First-principles data

With r2SCAN, we obtain for CaMnZnH6 in P63/mmc a calcium electric field gradient (V<sub>zz</sub>) of -0.46 ×10²¹ V/m², an EFG asymmetry parameter η at the Ca site of 0.71, a magnitude of C<sub>Q</sub>(Ca) of 0.458 MHz, a maximum calcium nuclear quadrupole resonance (NQR) frequency of 0.093 MHz, a manganese electric field gradient (V<sub>zz</sub>) of -3.35 ×10²¹ V/m² and an EFG asymmetry parameter η at the Mn site of 0.49. Calculations on BaAgNbSe<sub>4</sub> in P2<sub>1</sub>/m with r2SCAN+rVV10 yield a mass density of 5.42 g/cm³. Calculations on CoMnTeO<sub>6</sub> in P4<sub>2</sub>nm with r2SCAN+U shifted to the HSE06 gap yield a theoretical excess of the optical onset over the energy gap of 0.28 eV, a direct absorption onset at α = 10 μm⁻¹ of 2.06 eV, a linear absorption coefficient (direct transitions, 589 nm) of 13 per μm and a photovoltaic efficiency limit of a 0.5 μm film from direct optical transitions of 24.7 %. Calculations on Heusler Ni<sub>2</sub>MnSi with r2SCAN yield an E<sub>f</sub> of -0.44 eV atom⁻¹. With r2SCAN, we obtain for Ca<sub>2</sub>Lu<sub>2</sub>Sn<sub>2</sub>O in I4/mmm a density of states at the Fermi energy including spin-orbit interaction of 0.06 per eV per atom. With r2SCAN with spin–orbit coupling, we obtain for KBa<sub>2</sub>PaS<sub>5</sub> in Immm a r2SCAN band gap with spin-orbit coupling of 1.60 eV. Calculations on VRh2Pt3 in Fddd with r2SCAN yield a cell volume per atom of 14.4 Å^3/atom. Calculations on Pd<sub>2</sub>VAl in P4/mmm with r2SCAN yield a real part ε<sub>1</sub> of the complex permittivity for 633 nm light of 0.53 and an ε<sub>2</sub> at 633 nm of 25.